First-principles data

With HSE06+SOC, we obtain for the interface of AlSb0.4375As0.5625 with Al0.1875In0.8125P on InP(001) an E_c(Al0.1875In0.8125P) - E_c(AlSb0.4375As0.5625) of -0.316 eV, an E_v(AlSb0.4375As0.5625) - E_v(Al0.1875In0.8125P) of 0.439 eV, a calculated band gap of AlSb0.4375As0.5625 of 1.55 eV and a calculated band gap of Al0.1875In0.8125P of 1.68 eV.
With r2SCAN+rVV10, we obtain for Fm-3m Rb2S(110) on P-43m Cu3TaS4(110), fit 2 a work of interfacial separation of 0.992 J m⁻², a minimum atom–atom distance between film and substrate of 2.12 Å and a dipole-induced potential shift at the interface of -1.95 eV.
Calculations on a film of ZnS (110) (F-43m) on SrTiO3 (100) (Pm-3m), coincidence cell 3 with r2SCAN+rVV10 yield a work of interfacial separation of 0.600 J m⁻², a minimum atom–atom distance between film and substrate of 2.05 Å and a dipole-induced potential shift at the interface of 1.35 eV.
With r2SCAN+rVV10, we obtain for a film of RbI (100) (Fm-3m) on Rb2S3 (100) (Cmc2_1) a work of interfacial separation of 0.192 J m⁻², a minimum atom–atom distance between film and substrate of 3.12 Å and a dipole-induced potential shift at the interface of -0.753 eV.
With r2SCAN+rVV10 with HSE06 band edges, we obtain for ScSb (100) (Fm-3m)/NaBr (100) (Fm-3m) (remark: this method failed a lab check: a barrier's change between two metals on one substrate) a barrier height Φ_Bn of 1.23 eV and a barrier height Φ_Bp of 4.11 eV.
Calculations on a film of MgBe2N2 (0001) (P-3m1) on ZnP2 (001) (P4_32_12) with r2SCAN+rVV10 yield a work of interfacial separation of 0.581 J m⁻², a minimum atom–atom distance between film and substrate of 2.16 Å and a dipole-induced potential shift at the interface of -0.767 eV.
Calculations on the Ca/Ge (001) metal-semiconductor junction with r2SCAN with HSE06 band edges yield a barrier height Φ_Bn of 0.227 eV and a barrier height Φ_Bp of 0.425 eV.
Calculations on tetragonal zinc sulfide (P4_2/mnm, No. 136) with HSE06 yield a calculated band gap of 3.5 eV. As measured, ZnS (phase not stated) has a band gap of 3.6 eV (bulk).
With PBEsol, we obtain for D011 nickel trialuminide a compression modulus of 122 GPa.
With r2SCAN+rVV10 with HSE06 band edges, we obtain for the BaNiO3 (11-20) (P6_3/mmc)/PbS (100) (Fm-3m) interface an E_v(BaNiO3) - E_v(PbS) of -2.86 eV and an E_c(BaNiO3) - E_c(PbS) of -0.109 eV.
Calculations on Zn (0001) bonded to CaWO4 (001) (scheelite structure) with r2SCAN+rVV10 (remark: this method failed a lab check: a work of adhesion's change between two substrates) yield a work of separation (WoS) of 0.370 J m⁻², a W_ad (capped at 2γ_metal) of 0.367 J m⁻² and a contact angle (CA) of 111 deg.
Calculations on Fm-3m NiO(100) on I4mm Pb2ZrTiO6(110) [perovskite (100)] with r2SCAN+rVV10 with HSE06 band edges yield an E_v(NiO) - E_v(Pb2ZrTiO6) of 0.372 eV.
With r²SCAN, we obtain for Fe5Co2B2 (I41/amd) a ΔE_f of -0.2 eV/atom.
With r2SCAN+rVV10, we obtain for a film of CrB (010) (Cmcm) on MgO (100) (Fm-3m), coincidence cell 2 a minimum atom–atom distance between film and substrate of 2.43 Å and a dipole-induced potential shift at the interface of 1.65 eV.
Calculations on MgB2 (10-10) (P6/mmm)/CuInSe2 (101) (I-42d) with r2SCAN+rVV10 with HSE06 band edges (remark: this method failed a lab check: a barrier's change between two metals on one substrate) yield a barrier height Φ_Bn of 0.0319 eV and a barrier height Φ_Bp of 0.710 eV.
With r2SCAN+rVV10, we obtain for a film of CdCl2 (0001) (R-3m) on Ga2Te5 (100) (I4/m) a work of interfacial separation of 0.150 J m⁻², a minimum atom–atom distance between film and substrate of 3.67 Å and a dipole-induced potential shift at the interface of -0.00705 eV.
With r2SCAN+rVV10 with HSE06 band edges, we obtain for the NaF (100) (Fm-3m)/K2PdCl4 (001) (P4/mmm) interface an E_v(NaF) - E_v(K2PdCl4) of -2.30 eV and an E_c(NaF) - E_c(K2PdCl4) of 3.49 eV.
With r2SCAN+rVV10, we obtain for a film of GaSb (110) (F-43m) on Rb2PtS2 (011) (Immm), coincidence cell 2 a work of interfacial separation of 0.244 J m⁻², a minimum atom–atom distance between film and substrate of 3.56 Å and a dipole-induced potential shift at the interface of 1.29 eV.
With r²SCAN, we obtain for hexagonal NiTa2N3 (P6_3/mcm, No. 193) a crystal density of 12.67 g/cm^3, a decomposition energy (negative if stable) of 206 meV/atom, a cohesive energy (E_coh) of 6.69 eV/atom and a DOS at the Fermi level of 0.10 per eV per atom.
Calculations on Mg (10-11) (P6_3/mmc)/CaO (100) (Fm-3m) with r2SCAN+rVV10 with HSE06 band edges (remark: this method failed a lab check: a barrier's change between two metals on one substrate) yield a barrier height Φ_Bn of 1.17 eV and a barrier height Φ_Bp of 4.14 eV.
Calculations on L21 Ru2VGe with r²SCAN (remark: the magnetic order is undecided) yield a magnetic moment per atom of 0.2 μ_B/atom.
With r2SCAN+rVV10, we obtain for a film of Ir (100) (Fm-3m) on CaMoO4 (001) (I4_1/a) (remark: this method failed a lab check: work of separation) a work of interfacial separation of 1.09 J m⁻².
Calculations on a film of SrSn (111) (Cmcm) on BaSnF6 (11-20) (R-3), coincidence cell 3 with r2SCAN+rVV10 (remark: this method failed a lab check: work of separation) yield a work of interfacial separation of 0.953 J m⁻².
With r²SCAN, we obtain for tetragonal Ir4Be3Si(0 0 1) surface (I4/mmm, No. 139) a specific surface energy of 2.7 J m⁻².
With r2SCAN+rVV10, we obtain for a film of Al (100) (Fm-3m) on LiH (100) (Fm-3m) (remark: this method failed a lab check: work of separation) a work of interfacial separation of 0.467 J m⁻².
Calculations on Pnma SrNbO3(010) on Pnma SrRuO3(010) with r2SCAN+rVV10 yield a work of interfacial separation of 3.97 J m⁻², a minimum atom–atom distance between film and substrate of 2.10 Å and a contact potential difference Φ(SrNbO3) − Φ(SrRuO3) of -2.34 eV.
With r2SCAN+rVV10 with HSE06 band edges, we obtain for the BaF2 (111) (Fm-3m)/CaF2 (111) (Fm-3m) interface an E_v(BaF2) - E_v(CaF2) of 0.425 eV and an E_c(BaF2) - E_c(CaF2) of -0.232 eV.
With r2SCAN+rVV10 with HSE06 band edges, we obtain for the MgBr2 (0001) (P-3m1)/InGaZnO4 (11-20) (R3m) interface an E_v(MgBr2) - E_v(InGaZnO4) of -0.928 eV and an E_c(MgBr2) - E_c(InGaZnO4) of 1.55 eV.
Calculations on the AgLaOS (102) (P4/nmm)/Ba3Nb2O8 (01-12) (R-3m) interface with r2SCAN+rVV10 with HSE06 band edges yield an E_v(AgLaOS) - E_v(Ba3Nb2O8) of 2.67 eV and an E_c(AgLaOS) - E_c(Ba3Nb2O8) of -1.13 eV.
With HSE06+SOC, we obtain for the interface of Cd0.5Zn0.5Te with MgTe0.75Se0.25 on Cd0.5Zn0.5Te(001) an E_c(MgTe0.75Se0.25) - E_c(Cd0.5Zn0.5Te) of 0.481 eV, an E_v(Cd0.5Zn0.5Te) - E_v(MgTe0.75Se0.25) of 0.806 eV, a calculated band gap of Cd0.5Zn0.5Te of 1.56 eV and a calculated band gap of MgTe0.75Se0.25 of 2.84 eV.
With r2SCAN+rVV10 with HSE06 band edges, we obtain for the InAs (110) (F-43m)/CaSnO3 (01-12) (R-3) interface an E_v(InAs) - E_v(CaSnO3) of 2.87 eV and an E_c(InAs) - E_c(CaSnO3) of -1.64 eV.
Calculations on the ZnSe (110) (F-43m)/SiS2 (010) (Ibam) interface, coincidence cell 4 with r2SCAN+rVV10 with HSE06 band edges yield an E_v(ZnSe) - E_v(SiS2) of 0.993 eV and an E_c(ZnSe) - E_c(SiS2) of -0.542 eV.